Calculated properties

[r²SCAN] Ca2IrPtSn4 [Amm2, no. 38]: ρλ along the worst axis = 24.5 ×10⁻¹⁶ Ω m²
[r²SCAN] WPt [Pmma, no. 51]: ρλ along the worst axis = 23.4 ×10⁻¹⁶ Ω m²
[r²SCAN] Sr2Ir2Zn3Ga [Cm, no. 8]: ρλ along the worst axis = 34.5 ×10⁻¹⁶ Ω m²
[r²SCAN] Y8Si5As [I-4, no. 82]: ρλ along the worst axis = 37.2 ×10⁻¹⁶ Ω m²
[r²SCAN] ScFeRu [Imma]: ρλ along the worst axis = 16.9 ×10⁻¹⁶ Ω m², transport spin polarisation = -8 %
[r²SCAN] PdAuGe2 [P21/m, no. 11]: ρλ along the worst axis = 17.9 ×10⁻¹⁶ Ω m²
[r²SCAN] Ba2NiRhIn6 [R-3m, no. 166]: ρλ along the worst axis = 47.8 ×10⁻¹⁶ Ω m²
[r²SCAN] SrFe2AsN [Cmcm]: ρλ along the worst axis = 413 ×10⁻¹⁶ Ω m²
[r²SCAN] CeCoAl [C2/m, no. 12]: ρλ along the worst axis = 36.4 ×10⁻¹⁶ Ω m²
[r²SCAN] ScRh4 [I4/m, no. 87]: ρλ along the worst axis = 12.7 ×10⁻¹⁶ Ω m²
[r²SCAN] Y2PdSi3 [Fmmm]: ρλ along the worst axis = 24.0 ×10⁻¹⁶ Ω m²
[r2SCAN+rVV10] Hg3PaS2Cl6 [C2/m]: ρλ along the worst axis = 405 ×10⁻¹⁶ Ω m², transport spin polarisation = -11 %
[r²SCAN] V2RhPd8 [C2/m, no. 12]: ρλ along the worst axis = 19.9 ×10⁻¹⁶ Ω m², transport spin polarisation = -16 %
[r²SCAN] Sc2Nb3Ge4 [P21/c]: ρλ along the worst axis = 31.7 ×10⁻¹⁶ Ω m²
[r²SCAN] HfTi3Sb2As2 [P3m1]: ρλ along the worst axis = 49.2 ×10⁻¹⁶ Ω m²
[r²SCAN] Ru4Ga3Ge [Pmmm, no. 47]: ρλ along the worst axis = 8.27 ×10⁻¹⁶ Ω m²